Calculated properties

Ra2VO2N2H (Pnma), (001) surface | band alignment in G0W0 (on r2SCAN's bands) | E_vac − E_VBM (G0W0, lowest-energy surface) 4.66 eV | electron affinity from one-shot GW -0.29 eV
RbClO4 (Pnma), (001) surface | band alignment in G0W0 (on r2SCAN's bands) | E_vac − E_VBM (G0W0, lowest-energy surface) 9.94 eV | EA (G0W0, most stable surface) -0.20 eV
beta-PbO (Pbcm), (100) surface | band alignment in G0W0 (on r2SCAN's bands) | E_vac − E_VBM (G0W0, lowest-energy surface) 5.71 eV | electron affinity from one-shot GW 2.51 eV
Ba2LaAlO5 (Fmmm), (111) surface | band alignment in G0W0 (on r2SCAN's bands) (remark: the crystal distorts in a learned potential) | E_vac − E_VBM (G0W0, lowest-energy surface) 5.47 eV | electron affinity from one-shot GW 0.41 eV
K2Hf(PO4)2(0001) (P-3, no. 147) | band alignment in G0W0 (on r2SCAN's bands) | E_vac − E_VBM (G0W0, lowest-energy surface) 7.84 eV | EA (G0W0, most stable surface) -0.41 eV
Na3(CO3)F(0001) (R-3c, no. 167) | band alignment in G0W0 (on r2SCAN's bands) (remark: about 1.5 eV less on a face of like energy) | E_vac − E_VBM (G0W0, lowest-energy surface) 8.07 eV | EA (G0W0, most stable surface) -0.64 eV
Ca4Ta2O9(11-20) (P3c1, no. 158) | G0W0 from r2SCAN, with the vacuum from r2SCAN (remark: a learned potential puts a cut that couldn't be used 0.18 J/m² lower) | E_vac − E_VBM (G0W0, lowest-energy surface) 7.44 eV | EA (G0W0, most stable surface) 1.12 eV
Ba2CaBeO4(001) (P21/c, no. 14) | band alignment in G0W0 (on r2SCAN's bands) (remark: about 1.5 eV more on a face of like energy) | E_vac − E_VBM (G0W0, lowest-energy surface) 3.29 eV | electron affinity from one-shot GW -1.86 eV
Cs2Pt(TeO3)Cl2(001) (P-1, no. 2) | band alignment in G0W0 (on r2SCAN's bands) | E_vac − E_VBM (G0W0, lowest-energy surface) 6.03 eV | electron affinity from one-shot GW 2.10 eV
Sr6TiSi5O18 (C2), (10-1) surface | band alignment in G0W0 (on r2SCAN's bands) | E_vac − E_VBM (G0W0, lowest-energy surface) 9.07 eV | EA (G0W0, most stable surface) 1.46 eV
ordered SiSe1.5S0.5(001) (Cm, no. 8) | band alignment in G0W0 (on r2SCAN's bands) (remark: from the mean of two unlike faces) | E_vac − E_VBM (G0W0, lowest-energy surface) 7.17 eV | electron affinity from one-shot GW 3.35 eV
Ba2SrBeO4(0001) (P-3c1, no. 165) | band alignment in G0W0 (on r2SCAN's bands) | E_vac − E_VBM (G0W0, lowest-energy surface) 4.85 eV | electron affinity from one-shot GW -0.17 eV
B1 strontia(100) | band alignment in G0W0 (on r2SCAN's bands) | E_vac − E_VBM (G0W0, lowest-energy surface) 5.30 eV | electron affinity from one-shot GW -0.32 eV [experiment: SrO (Fm-3m): electron affinity 1 eV]
Ba2SrTeO6 (R-3), (01-12) surface | band alignment in G0W0 (on r2SCAN's bands) (remark: from the mean of two faces 0.7 eV apart; about 1.3 eV less on a face of like energy) | E_vac − E_VBM (G0W0, lowest-energy surface) 6.26 eV | EA (G0W0, most stable surface) 0.06 eV
BiAlSnO6(110) (P42nm, no. 102) | band alignment in G0W0 (on r2SCAN's bands) | E_vac − E_VBM (G0W0, lowest-energy surface) 9.14 eV | electron affinity from one-shot GW 6.77 eV
rubidium scandium double tungstate (RbScW2O8) (P2/c, no. 13), (010)-oriented surface | band alignment in G0W0 (on r2SCAN's bands) | E_vac − E_VBM (G0W0, lowest-energy surface) 8.07 eV | electron affinity from one-shot GW 2.73 eV